HSEsol gives As₂BaCdSr(100) surface (Cmc2₁) (thickness t = 6.7 Å) a computed smallest direct gap of 0.957 eV. DFT (r2SCAN) gives a La atom occupying a Sc lattice site in cubic scandium(III) nitride (on 1 of 16 sublattice sites) (remark: doubtful) a substitution energy of 3.65 eV. LAK gives a neutral Ca vacancy in CaRhGeSi2 (I4mm) (25-atom cell) a density of states within about 0.4 eV of the Fermi level of 0.392 states/eV per atom. hybrid DFT (HSE06) predicts that purple plague (gold dialuminide) (remark: doubtful: it includes the strain energy of another functional's geometry) has a formation energy of -0.46 eV/atom. Experimentally, it has a formation enthalpy of -30.2 kcal/mol, or -0.437 eV/atom (298 K). hybrid DFT (HSE06) predicts that the (11-20) surface of ZnAlPS (R3m) (9.6 Å film) has a mean distance to the nearest neighbour of 2.300 Å, a distance between the film's outermost nuclei of 8.137 Å and a shortest distance between two atoms of 2.226 Å. DFT (r2SCAN) predicts that MgAg2SiTe2S2 (C2) (remark: doubtful) has a hole mass (harmonic mean over directions) of 1.099 m_e. hybrid DFT (HSE06) predicts that Cd₂S₂Te₃Zn₃ (R3m) has a computed widest gap near the Fermi level of 0.952 eV and a computed gap between filled and empty levels of 0.952 eV. DFT (r2SCAN) gives neutral interstitial C in AlCaPt₂Si (P4/nmm) (supercell size: 30 atoms) a density of states within about 0.4 eV of the Fermi level of 0.372 states/eV per atom.